First-principles data

When a Zn atom (bonded to 5 O at 1.96 to 2.21 Å) in a-InGaZnO4 (cooling rate 3 K/ps) (undefected host, quenched structure no. 7) is calculated with HSE06 on r2SCAN geometries (remark: such values missed their lab check; a learned potential made the glass), the C_Q(⁶⁷Zn) is -24.5 MHz.

When a Zn atom (bonded to 4 O; 3.43 Å from the defect) at an O vacancy holding two H (charge 0; as two H on metals; the missing O was bonded to 3 In and 1 Zn; nearest metals In at 2.1 Å, Zn at 2.1 Å, In at 2.2 Å, In at 2.6 Å and Zn at 2.9 Å) in amorphous In-Zn oxide (In:Zn = 1:3) is calculated with HSE06 on r2SCAN geometries (remark: such values missed their lab check; a learned potential made the glass), the C_Q(⁶⁷Zn) is 7.9 MHz.

We ran DFT (r2SCAN) on a Zn atom (bonded to 4 O at 1.90 to 2.09 Å) in amorphous mixed oxide of indium, gallium and zinc in the atomic proportions 4:2:3 (undefected host, quenched structure no. 5) (remark: such values missed their lab check; a learned potential made the glass) and found that its C_Q(⁶⁷Zn) is -32.4 MHz and its EFG asymmetry parameter η is 0.66.

We ran LAK on r2SCAN geometries on a Zn atom (bonded to 4 O at 1.83 to 2.21 Å) in amorphous In-Ga-Zn oxide (In:Ga:Zn = 1:1:2) (defect-free, quenched sample 1) (remark: such values missed their lab check; a learned potential made the glass) and found that its C_Q(⁶⁷Zn) is -35.4 MHz.